{"compound": "clean Mo(110) surface", "system": "reaction [C4H9S]* + Mo(PhEt)2 → [C4H9S]Mo(PhEt)* + PhEt (Mo(PhEt)2 = bis(ethylbenzene)molybdenum) at a full inhibitor layer of butanethiol (bound by BuSH → C4H9S* + ½ H2; 5.9 per nm²), less one molecule per cell,, 1.54 nm² cell, gas at 10 Pa", "method": "transition-state theory on r2SCAN+rVV10", "remark": "not checked against measurements; a structure isn't fully relaxed; from a constrained structure, not a true saddle; its electronic state is in doubt; the final products' energy is unknown; with estimated vibrations", "common logarithm of the net per-site reaction rate in s⁻¹ at 150 °C, competition from other reactions ignored": -58.3, "common logarithm of the net per-site reaction rate in s⁻¹ at 250 °C, competition from other reactions ignored": -47.6, "common logarithm of the net per-site reaction rate in s⁻¹ at 350 °C, competition from other reactions ignored": -40.3}
{"compound": "wurtzite AlN", "space_group": "P63mc", "system": "interstitial Zn, neutral, 1e20 defects/cm³, averaged over directions", "method": "PBEsol (partly with r2SCAN force constants) + T-matrix and Boltzmann transport", "remark": "the same calculation in r2SCAN missed its lab check", "300 K lattice thermal conductivity with phonon MFPs boundary-limited to 20 nm [W m⁻¹ K⁻¹]": 24.2, "300 K lattice thermal conductivity with phonon MFPs boundary-limited to 100 nm [W m⁻¹ K⁻¹]": 44.6, "300 K lattice thermal conductivity with phonon MFPs boundary-limited to 1000 nm [W m⁻¹ K⁻¹]": 66.1}
{"compound": "rutile TaO2", "measured": "a = 4.709, c = 3.065 Å (tetragonal)", "method": "r2SCAN", "remark": "the lattice has imaginary phonons at 295 K in one or more functionals", "a-axis length [Å]": 4.962, "unit-cell edge length c [Å]": 2.855}
{"compound": "CH2CHCHCH adsorbed on Si-terminated hexagonal MoSi2(10-11)", "method": "r2SCAN+rVV10//rev-vdW-DF2", "remark": "the same calculation in rev-vdW-DF2 missed its lab check", "formation energy w.r.t. CH4(g) + H2(g) [eV]": 3.83}
{"compound": "a 6-atom W cluster on monolayer MoS2", "system": "lowest form found, unreacted with the surface", "method": "HSE06+D3(BJ)//r2SCAN+rVV10", "remark": "the same calculation in r2SCAN+rVV10 missed its lab check; rests on an intact structure that is metastable against reacting with the surface", "per-atom dissociation energy of the supported cluster into isolated adatoms [eV]": 3.02, "binding energy per atom relative to free atoms (positive = bound) [eV]": 5.08, "E_frag (4 + 2 atoms, fragments adsorbed) [eV]": 5.46}
{"compound": "monoclinic HfO2(010) slab contacted on both sides by TiN(001), with a surplus of 3.7 O atoms nm⁻²", "system": "N atom (bonded to 1 H at 1.04 Å and 3 Ti at 2.15 to 2.29 Å; bonded to the added H; 2.1 Å into the electrode from the electrode's outer plane) at interstitial H (2.7 Å into the electrode from the electrode's outer plane) in a stack", "method": "r2SCAN", "remark": "one small model of the interface", "ground-state Bader charge of N [e]": -1.58}
{"compound": "cyclo[CCHCHCHCHCH]_ad + O_ad → cyclo[CCCHCHCHCH]_ad + OH_ad on the (111) surface of Rh", "method": "r2SCAN+rVV10//rev-vdW-DF2", "remark": "not checked against measurements; the slab's lower magnetic state isn't used", "Δ_rE for separately adsorbed species [eV]": 0.75}
{"compound": "initially bare Ir(111), after adsorbing 5.2 N per nm²", "system": "reaction NH3(g) → N(surface) + 3/2 H2(g), 0.76 nm² cell", "method": "RPBE//r2SCAN+rVV10", "remark": "r2SCAN+rVV10 missed its lab check", "cumulative average reaction energy up to this coverage, starting from zero [eV]": 1.10}
{"compound": "amorphous Al2O3 with 7.2 OH per nm²", "system": "trimethylamine adsorbed, 1.11 nm² cell", "method": "transition-state theory on r2SCAN+rVV10", "remark": "not checked against measurements; one patch of a glass that a learned potential made; the slab has a lower form", "Arrhenius desorption activation energy of the intact molecule at 250 °C [eV]": 1.25, "log10 of the prefactor of molecular desorption in s⁻¹ at 250 °C": 17.4, "150 °C rate constant for desorption as the intact molecule, as log10(k/s⁻¹)": 2.5, "250 °C rate constant for desorption as the intact molecule, as log10(k/s⁻¹)": 5.3, "350 °C rate constant for desorption as the intact molecule, as log10(k/s⁻¹)": 7.3, "450 °C rate constant for desorption as the intact molecule, as log10(k/s⁻¹)": 8.6}
{"compound": "a-SiOₓ, x = 1.5, with a single Al interstitial", "system": "mean over cells' lowest sites", "method": "PBEsol on r2SCAN geometries", "remark": "not checked against measurements; the glass is a bond-switching model", "donor level (0/1+) above E_v [eV]": 1.29}
{"compound": "ZnO (P63mc) with Nb on 6.25% of the Zn sites (2.6×10²¹ cm⁻³)", "system": "periodic array of neutral dopants, at the undoped r2SCAN lattice, no spin-orbit coupling", "method": "LAK on r2SCAN geometries", "remark": "not checked against measurements", "mag. moment/dopant [μ_B]": 2.04, "local spin moment m_Nb [μ_B]": 1.51, "magnetic moment on the neighbours of Nb [μ_B]": 0.12}
{"compound": "amorphous InGaZnO4 with 6.9 OH groups/nm²", "system": "surface In atom (bonded to 5 O, and to O of the adsorbate; 1.2 Å below the adsorbate-free surface's top heavy atom) beside the adsorbed product of the step O-ZrCl3* + H2O → O-ZrCl2(OH)* + HCl (earlier: ZrCl4 binds at O-H and loses Cl as HCl), coverage 0.86 per nm²", "method": "HSE06 ΔSCF on r2SCAN+rVV10 geometries", "remark": "its lab check passed, but had no case like this; one small patch, and a learned potential made the glass; the surface is metastable, as it has a lower form; its calibration, in a metal, may not carry over; the product may have lower forms", "In 3d5/2 BE (vs. E_vac of the adsorbate-free surface, one-point calibration to experiment) [eV]": 449.26}
{"compound": "bond scission in Mo(HCl)(NH2)Cl* to give Mo(NH2)Cl* and HCl* on a β-Mo2N(001) slab terminated by Mo and N atoms", "method": "optB88-vdW//rev-vdW-DF2", "remark": "the same calculation in rev-vdW-DF2 missed its lab check; only an estimate, as no saddle converged", "E_a from the adsorbed reactant [eV]": 0.19}
{"compound": "gaseous SnMe2Cl2", "system": "name: dichlorodimethyltin", "method": "B2GP-PLYP-D3(BJ)//ωB97X-D3(BJ)", "remark": "not checked against measurements", "ionisation energy (vertical) [eV]": 10.37, "adiabatic ionisation energy [eV]": 9.72, "EA_adiab [eV]": 1.10, "E(neutral) − E(anion) at the anion's equilibrium geometry [eV]": 2.80}
{"compound": "gas-phase dissociative electron attachment e⁻ + MoCl4(OiPr) → MoCl4 + OiPr⁻", "method": "ωB97M-V//ωB97X-D3(BJ)", "remark": "not checked against measurements", "0 K thermochemical threshold energy [eV]": 0.60}
{"compound": "Si-rich hydrogenated amorphous silicon nitride (a-SiN:H, 13 at.% H, Si52N56H16 supercell)", "system": "reaction Si-Si + H2O → Si-OH + H-Si of one molecule with one Si-Si bond, at one 2.37 Å bond picked for a low product, with the attacked Si bonded to 3 N and 1 Si, and the leaving Si to 3 N and 1 Si at angles of 98°, 98° and 117° to the bond", "method": "transition-state theory on r2SCAN+rVV10", "remark": "not checked against measurements; the glass is a bond-switching model; may be several orders of magnitude too high; no tunnelling or back reaction", "log10 of the rate constant in s⁻¹ from the pre-reaction complex at 25 °C": -15.8, "log10 of the rate in s⁻¹, normalized per bond, at the equilibrium gas loading for 1 bar and 25 °C": -32.7}
{"compound": "amorphous SiOCN with 11% H (modelled as Si40O40N18C10H14)", "system": "one NH3 molecule, at one cell's bottleneck, in a ring of 10 Si, 4 C and 6 O atoms, centred 1.13 Å from the nearest atom of the undisturbed glass, closest contact H to H 1.95 Å, at the transition state", "method": "r2SCAN+rVV10", "remark": "the glass is a bond-switching model", "Bader charge q_mol of the molecule [e]": 0.02, "maximum intramolecular bond length d_max [Å]": 1.019, "displacement of the most displaced atom of the amorphous host [Å]": 1.54, "strain energy stored in the glass [eV]": 0.61}
{"compound": "gaseous Mo(PhEt)(CO)3", "system": "name: tricarbonyl(ethylbenzene)molybdenum", "method": "binary-encounter-Bethe (BEB) theory on Hartree-Fock orbitals with an ωB97M-V threshold", "remark": "not checked against measurements; Hartree-Fock's electronic state may differ from DFT's", "8 eV total electron ionisation (EI) cross-section [Å²]": 0.382, "10 eV total electron ionisation (EI) cross-section [Å²]": 1.69, "12 eV total electron ionisation (EI) cross-section [Å²]": 3.00, "15 eV total electron ionisation (EI) cross-section [Å²]": 5.22, "20 eV total electron ionisation (EI) cross-section [Å²]": 10.6, "30 eV total electron ionisation (EI) cross-section [Å²]": 19.8}
{"compound": "N dangling bond (backed by two Si) with Se in place of the N near the interface of SiO2 on Si3N4", "system": "6.0 Å into the amorphous Si3N4 from interface 2", "method": "HISS", "remark": "one site in one model; shallow levels aren't counted", "most stable defect charge state with the Fermi energy at the amorphous Si3N4 valence-band edge [e]": 2, "thermodynamically stable charge state for E_F at the a-Si3N4 CBM [e]": 0.00}
{"compound": "amorphous SiO2 with 4.1 OH/nm²", "system": "reaction O-H* + SiMe3(NMe2) → O-SiMe3* + HNMe2 (first ligand exchange), 1.45 nm² cell", "method": "HSE06-D3(BJ)//r2SCAN+rVV10", "remark": "not checked against measurements; one patch of a glass that a learned potential made", "E_ads of the unreacted molecule (negative = bound) [eV]": -1.05, "E_rxn (separated products vs. separated reactants) [eV]": -1.01, "reaction energy at the most stable site found, from separated reactants to separated products [eV]": -1.11, "E(adsorbed products) − E(separated reactants), before desorption [eV]": -1.56, "energy required to desorb the gaseous product [eV]": 0.54}
{"compound": "β-Si3N4(0001) with mixed NH2 (6.0 per nm²) and NH (6.0 per nm²) termination", "system": "reaction N-AlMe(OiPr)* + NH3 → N-Al(NH2)(OiPr)* + CH4 (co-reactant's ligand exchange; following N-H* + AlMe2(OiPr) → N-AlMe(OiPr)* + CH4; the grafted Al is bonded to one N and two NH2 of the surface), 1.50 nm² cell", "method": "r2SCAN+rVV10", "product-state bond length of the newly formed Al–N bond [Å]": 1.85, "product-state bond length of the newly formed H–N bond [Å]": 1.02}
{"compound": "MgSiO3 with an amorphous structure", "system": "reaction Si-O + H2O → Si-OH + H-O of one molecule with one Si-O bond, at one 1.55 Å bond picked for a low transition state, with the attacked Si bonded to 4 O, and the leaving O to 1 Si and 1 Mg at an angle of 151° to the bond", "method": "rev-vdW-DF2 on r2SCAN+rVV10 geometries", "remark": "not checked against measurements; a learned potential made the glass; other bonds change too; the search is unsure in glasses with a metal", "ΔE(free molecule + empty glass → pre-reaction complex) [eV]": -0.39}
{"compound": "gas-phase dissociation Rh(C5Me5)(CO)2 → Rh(C5Me5)(CO) + CO", "method": "B2GP-PLYP-D3(BJ)//ωB97X-D3(BJ)", "remark": "not checked against measurements; a ground state's spin is unsure", "BDE(0 K) [eV]": 2.49}
{"compound": "N DB with two Si back bonds and one Ga back bond near the Si3N4/Al0.25Ga0.75N interfaces on the polar faces", "system": "1.1 Å into the amorphous Si3N4 from interface 1, the metal face, (0001), of Al0.25Ga0.75N against Si3N4, total charge 0, reaction: N-H + H′2 → N-H′ + HH′", "method": "r2SCAN + harmonic transition-state theory", "remark": "one path at one site in one model; an end point may not be fully relaxed; more than one step, with one saddle converged; only H's modes are counted; no tunnelling; not checked against measurements", "hydrogen/deuterium rate ratio of the back reaction at 125 °C": 2.7, "hydrogen/deuterium rate ratio of the back reaction at 400 °C": 2.2}
{"compound": "gaseous (3-dimethylaminopropyl)dimethylindium (InMe2(dmp))", "system": "In atom (bonded to 3 C and N), isolated molecule", "method": "PBEsol ΔSCF on r2SCAN+rVV10 geometries", "remark": "its lab check passed, but lacked some of these elements", "binding-energy shift ΔE_B of the In 3d5/2 peak from In with 3 C neighbours in trimethylindium vapour [eV]": -1.35}
{"compound": "polar orthorhombic (Pca21) HfO2 with Ti on 9.38% of the cation sites", "system": "stress-free, one quasi-random Hf29Ti3O64 cell", "method": "PBEsol", "remark": "not checked against measurements", "a-axis lattice parameter [Å]": 5.221, "unit-cell edge b [Å]": 4.988, "unit-cell edge c [Å]": 5.023}
{"compound": "isolated slab with 6 metal-atom layers built from bulk ferroelectric Pca21 ZrO2 in the (001) orientation", "system": "polar axis c, with 2 NH3 taken up on each face per 27 Å² cell, faces named by its polarization as cut", "method": "r2SCAN+rVV10", "remark": "not checked against measurements; the film left that phase as it relaxed, and what it became depends on the search; rough, as the bare film leaves this phase", "reaction energy per NH3 taken up by the bare film (negative if exothermic) [eV]": -1.030}
{"compound": "alpha-CaF2", "system": "boron replacing calcium (B_Ca)", "method": "HSE06", "remark": "a further charge may be stable; this method missed its lab check", "highest stable charge state [e]": 1}
{"compound": "Cu(111) with an adatom", "system": "reaction Cu* + Hacac(g) → Cu(acac)(g) + 0.5 H2(g) at the added Cu atom (originally bonded to 3 Cu), 1.37 nm² cell", "method": "rev-vdW-DF2//r2SCAN+rVV10", "remark": "not checked against measurements", "net reaction energy per atom removed [eV]": 1.41}
{"compound": "isolated Co⁰–Rh⁰ atom pair", "system": "lowest electronic state found, relative to the separate atoms", "method": "scalar-relativistic MP2", "remark": "not checked against measurements; less sure, as one determinant describes the pair poorly; far from CCSD(T), as second order isn't enough", "interaction energy at a separation of 1.3 Å [eV]": 19.64, "interaction energy at a separation of 1.4 Å [eV]": 9.808, "interaction energy at a separation of 1.6 Å [eV]": 0.386}
{"compound": "otherwise clean GaN(11-20)", "system": "reaction H2O(g) + H* → OH* + H2(g) (exchange with a surface group; the molecule's H atom bonds to the surface group's H atom, and the rest of the molecule stays on the surface) at a surface Ga atom, 1.14 nm² cell", "method": "r2SCAN+rVV10", "Δμ_z per cell at the TS relative to the surface before reaction (z along the outward normal) [e Å]": 0.21, "Δμ_z per cell (z outward, surface after the step minus surface before, any gaseous product removed) [e Å]": -0.15}
{"compound": "amorphous HfO2 with an OH coverage of 6.7 nm⁻²", "system": "etch step *Hf + *OH + HF(g) + H2O(g) → *Hf-F + H2O(g) + H2O(g) (HF turning OH into H2O, with H2O as the proton's relay), 1.19 nm² cell", "method": "transition-state theory on HSE06-D3(BJ)//r2SCAN+rVV10", "remark": "not checked against measurements; one patch of a glass that a learned potential made; the barrier may be largely the molecule's release from another site; the products lie above the transition state", "log10 of the first-order rate constant in s⁻¹ for reaction of the adsorbed reactant at 25 °C": 6.1, "log10 of the first-order rate constant in s⁻¹ for reaction of the adsorbed reactant at 250 °C": 8.9, "log10 of the first-order rate constant in s⁻¹ for reaction of the adsorbed reactant at 600 °C": 10.3}